| crystal | system | method | remark | result |
|---|---|---|---|---|
| isolated slab with 6 metal-atom layers built from bulk P42/nmc ZrO2 in the (001) orientation | indexed on a 3.6 × 3.6 × 5.2 Å cell, in-plane lattice relaxed, with areas as cut, bare | HSE06 on r2SCAN+rVV10 geometries | not checked against measurements; the film left that phase as it relaxed, and what it became depends on the search | slab energy in excess of the bulk crystal divided by the total area of both surfaces 0.847 J/m2; ΔE vs. bulk monoclinic (P21/c) 323.0 meV per cation; abs(E_vac(top face) − E_vac(bottom face)) 0.00 eV |
| a free-standing (101) film of 6 cation layers cut from polar orthorhombic (Pmn21) HfO2 | indexed on a 3.4 × 5.1 × 3.8 Å cell, with 1 × (OH⁻ added on the positive face and H⁺ added on the negative face) per 26 Å² cell, faces named by its polarization as cut | r2SCAN+rVV10 | not checked against measurements; the film left that phase as it relaxed, and what it became depends on the search | surface excess energy per unit area relative to the parent crystal and gaseous H2O at 0 K, averaged over both sides 1.544 J/m2; ΔE vs. bulk m-phase (P21/c) and free H2O at 0 K 529.8 meV per cation |